formula  space group  system  functional  remark  result
triclinic Ca3Au8Sn3  P-1  V_Ca^{0} center (next to 12 Au and 4 Sn), 28-site supercell  HSE06 hybrid DFT  -  D(E) averaged from about 0.4 eV below to about 0.4 eV above EF 0.331 states/eV per atom
orthorhombic CdZn2Te3  C222_1  V_Zn^{0} center (site 2 of 2), 24-site supercell  HSE06 hybrid DFT  -  calculated width of the largest electronic gap close to EF 1.879 eV; calculated gap between the highest occupied and lowest unoccupied levels 0.000 eV
monoclinic ordered Ge0.875Si0.125  P2_1/m  -  r2SCAN meta-GGA  -  calculated width of the largest electronic gap close to EF 0.203 eV; calculated gap between the highest occupied and lowest unoccupied levels 0.203 eV
CaCu2O3  Pmmn  Ni substituting for Ca, 1 in 8  r2SCAN meta-GGA  -  max. atomic spin moment ms 1.633 μB
triclinic LaAg9Zn3  P-1  -  HSE06 hybrid DFT  -  D(E) averaged from about 0.4 eV below to about 0.4 eV above EF 0.340 states/eV per atom
rhombohedral KBiTe2  R-3m  -  DFT (PBEsol)  -  atomic volume 36.0 Å3/atom
tetragonal Ga5Al2Sb7  I-4m2  Ge_Sb center (site 4 of 4), site fraction 1/14  DFT (PBEsol)  -  substitution energy 0.57 eV
behoite (BeH2O2)  -  Au_Be center, site fraction 1/8  MACE-MPA-0 (machine-learned potential)  -  substitution energy 7.49 eV
orthorhombic MnGa2SbO8  Cmmm  V_O^{0} center (next to 2 Ga and 1 Sb), 24-site supercell  r2SCAN meta-GGA  -  D(E) averaged from about 0.4 eV below to about 0.4 eV above EF 0.001 states/eV per atom; net spin magnetic moment per cell 6 μB; max. atomic spin moment ms 2.627 μB
tetragonal Cu2BiInSe4  I-42m  Sb_Bi center, site fraction 1/4  MACE-MPA-0 (machine-learned potential)  -  substitution energy 0.37 eV
LaRh4Sn6  I-42m  (001) surface, 14.4 Å film  mBEEF  -  D(E) averaged from about 0.2 eV below to about 0.2 eV above EF 0.511 states/eV per atom
tetragonal Pu2Pt2In(100) surface  P4/mbm  film 11.3 angstroms in thickness  r2SCAN meta-GGA  not the ground state; doubtful: it includes the strain energy of another functional's geometry  specific surface energy 1.29 J/m²
cubic Sc2PdCu  Fm-3m  -  HSE12  -  D(E) averaged from about 0.4 eV below to about 0.4 eV above EF 0.503 states/eV per atom
tetragonal Ru4FeGa5(101) surface  P4/mmm  film 11.7 angstroms in thickness  r2SCAN meta-GGA  doubtful: it includes the strain energy of another functional's geometry  specific surface energy 2.26 J/m²
In4Al3PAs6  R3m  -  r2SCAN meta-GGA  -  unit-cell edge length a 4.162 angstrom; unit cell dimension c 71.63 angstrom
tetragonal ordered ZnS0.875Se0.125  P-4m2  Hg_Zn center (site 3 of 4), x_Hg = 12.5%  M05-2X  -  calculated width of the largest electronic gap close to EF 4.662 eV; calculated gap between the highest occupied and lowest unoccupied levels 4.662 eV
tetragonal Zr2CuTe4  I4_1/amd  -  r2SCAN meta-GGA  -  D(E) averaged from about 0.4 eV below to about 0.4 eV above EF 0.466 states/eV per atom
cubic TaCo2Al  Fm-3m  Si_Al center, site fraction 1/8  HSE06 hybrid DFT  -  D(E) averaged from about 0.4 eV below to about 0.4 eV above EF 0.138 states/eV per atom; spin polarisation of the electronic states near the Fermi level 75.15 %; net spin magnetic moment per cell 17 μB; max. atomic spin moment ms 1.413 μB
SrCdAsI  R-3m  -  rVV10  -  elastic constant C13 14.26 GPa; elastic constant C33 36.01 GPa; elastic constant C44 9.71 GPa; VRH Poisson's ratio 0.279
tetragonal W3RuIr2(110) surface  P4/mmm  film 7.8 angstroms in thickness  DFT (PBEsol)  -  electron work function 4.88 eV
trigonal Li2CrO2F  P-3m1  Zn_Li center, site fraction 1/8  r2SCAN+rVV10  not the ground state  calculated width of the largest electronic gap close to EF 1.840 eV; calculated gap between the highest occupied and lowest unoccupied levels 0.000 eV
orthorhombic InGa5AlP7  Imm2  V_Ga^{0} center (site 3 of 5), 28-site supercell  HSE06 hybrid DFT  -  calculated width of the largest electronic gap close to EF 1.415 eV; calculated gap between the highest occupied and lowest unoccupied levels 0.000 eV
Zn5HgSe6  P1  -  rev-vdW-DF2  -  conduction-band effective mass 0.08 m_e
tetragonal Ti5MoN6  I4/mmm  -  r2SCAN meta-GGA  -  atomic volume 11.6 Å3/atom